DFT results

[ωB97X-D3(BJ)] gaseous In(OH)(Me-amd)2⁺, doublet, cation of: bis(N,N'-dimethylacetamidinato)(hydroxo)indium: lowest Hirshfeld spin population on one N,N'-dimethylacetamidinato ligand = 0.00, highest Hirshfeld spin population on one N,N'-dimethylacetamidinato ligand = 0.98